First-principles data

1. tetragonal NiAgCu2Al2 (space group P4mm, #99): PBE density of states within about 0.2 eV of the Fermi level 0.309 states/eV per atom
2. rock-salt LaSe (space group Fm-3m), neutral C interstitial, 32-atom cell: PBE density of states within about 0.4 eV of the Fermi level 0.502 states/eV per atom
3. monoclinic ZrTi3N4 (space group C2/m, #12): PBEsol lattice constant a 10.07 Å, lattice constant b 3.038 Å, lattice constant c 5.288 Å, density 6.062 g/cm³, mean distance to the nearest neighbour 2.096 Å, β of the conventional cell 99.97 °
4. tetragonal Ta3Al5 (space group P4/mmm, #123), Si-for-Al substitution (next to 6 Al and 6 Ta), 1 out of 20: PBE substitution energy 0.4 eV
5. Ga4Al3InSb8 (space group R3m): r2SCAN (remark: doubtful: it includes the strain energy of another functional's geometry) energy of mixing from GaAlSb2 and GaInSb2 in the R3m structure 2.508 meV/atom
6. monoclinic Sb2AsPO10 (space group C2, #5): SevenNet-l3i5 (machine-learned potential) bulk modulus 80 GPa
7. C40 CrSi2(0001) surface (space group P6222, #180), film 8.4 angstroms in thickness: r2SCAN mean distance to the nearest neighbour 2.384 Å, distance between the film's outermost nuclei 6.405 Å, shortest distance between two atoms 2.330 Å
8. hexagonal Mg3SeTe2(10-10) surface (space group P63mc, #186), film 7.8 angstroms in thickness: HSE06@PBE calculated smallest direct gap 3.010 eV
9. monoclinic Al2PCl2Br (space group P2/m, #10), Zr-for-Al substitution (next to 2 Br, 1 Cl and 1 P), 1 out of 8: LDA net spin moment of the cell 1 μB, largest spin moment on one atom 0.800 μB
10. monoclinic As2S3 (space group P21/c, #14), nanosheet, 2 monolayers: HSE06 calculated smallest direct gap 2.839 eV [expt.: bulk As2S3 (phase not stated): smallest direct gap = 2.9 eV (single crystal, optical absorption and reflectivity)]
11. 1T-HfSe2 (space group P-3m1, #164), nanosheet, 4 monolayers: rVV10 electron affinity 5.2 eV
12. SnPtS4, nanosheet: PBEsol lattice constant a 3.593 Å, lattice constant b 6.205 Å, mean distance to the nearest neighbour 2.413 Å, height between the outermost atoms 2.799 Å, mean distance from Pt to its 6 nearest neighbours 2.386 Å
13. rhombohedral InGaPAs(11-20) surface (space group R3m, #160), film 6.1 angstroms in thickness: WC ionization potential 5.0 eV
14. t-ZrO2(100) surface, film 7.2 angstroms in thickness: CHGNet 0.3.0 (machine-learned potential) surface energy 0.7 J/m² [expt.: ZrO2 (tetragonal, P42/nmc): mean surface energy = 0.9 J/m² (nanostructure, surface enthalpy, nanocrystalline samples, area from XRD crystallite size, oxide melt solution calorimetry)]
15. trigonal Zr4Al2CO (space group P-3m1, #164), neutral Al vacancy, 32 atoms per supercell: PBEsol density of states within about 0.4 eV of the Fermi level 0.518 states/eV per atom
16. monoclinic Ta2WNbMo2C3N3 (space group Cm, #8): r2SCAN density 12.00 g/cm³, mean distance to the nearest neighbour 2.175 Å, lattice constant a 5.109 Å, lattice constant b 8.867 Å, lattice constant c 5.550 Å, β of the conventional cell 90.00 °